DFT-r2SCAN predicts that alpha-TbB3O6 has a mean Bader basin volume (Tb) of 13.3 Å³, a mean Bader basin volume (B) of 1.3 Å³ and a mean Bader basin volume (O) of 13.1 Å³.
DFT-r2SCAN predicts that Y2Au3Al [No. 69] has a width of hyperbolic range of 0.00 eV and a mean interband ε2 from 800 to 2500 nm of 36.
r²SCAN+rVV10 predicts that TlAlSe2 [No. 140] has a gap slope with pressure of -56.6 meV/GPa, a theoretical gap slope with log volume of 1.94 eV, a theoretical least direct gap slope with log volume of 2.41 eV and a hydrostatic bulk modulus of 34.4 GPa.
DFT-r2SCAN predicts that FeNiPt [No. 8] has a net moment of 1.4 μB per atom.
DFT-r2SCAN predicts that Co2In3 [C2/m] has an elastic constant (C11) of 148 GPa, an elastic constant (C12) of 44.1 GPa, an elastic constant (C13) of 53.1 GPa, an elastic constant (C22) of 157 GPa, an elastic constant (C23) of 38.8 GPa and an elastic constant (C33) of 202 GPa.
r²SCAN+U gives HoCoB5O10 [No. 14] an electrons per atom (filled shells, O 2p) of 4.9 and a band centre from the valence band top (filled shells, O 2p) of -3.63 eV.
DFT-r2SCAN gives La6Zn2In [No. 71] a mean Bader charge (La) of 0.74 e, a mean Bader charge (Zn) of -1.29 e and a mean Bader charge (In) of -1.84 e.
r²SCAN+U gives MgV5O10 [No. 1] a hole mass (at 27° from the normal to the bc plane) of 2.4 m_e, a hole mass (at 25° from the normal to the ab plane) of 4.5 m_e and a hole mass (at 32° from a) of 24 m_e.
DFT-r2SCAN predicts that La2Ga3Si [No. 187] has an electrons per atom (filled shells, La 5d) of 2.1, a band centre from the Fermi level (filled shells, La 5d) of -1.86 eV, an electrons per atom (filled shells, La 4f) of 0.1, a band centre from the Fermi level (filled shells, La 4f) of -1.63 eV, an electrons per atom (filled shells, Ga 4s) of 1.0 and a band centre from the Fermi level (filled shells, Ga 4s) of -6.92 eV.
DFT-r2SCAN gives Au5Zn [No. 123] an energy of formation of -0.1 eV per atom.
DFT-r2SCAN gives Ac2AgO4 [No. 139] a mean Bader charge (Ag) of 0.81 e, a mean Bader charge (Ac) of 2.24 e and a mean Bader charge (O) of -1.32 e.
DFT-r2SCAN predicts that spinel CuCrTiS4 [No. 74] has an elastic constant (C11) of 162 GPa, an elastic constant (C12) of 59.2 GPa, an elastic constant (C13) of 67.2 GPa, an elastic constant (C22) of 162 GPa, an elastic constant (C23) of 77.0 GPa and an elastic constant (C33) of 142 GPa.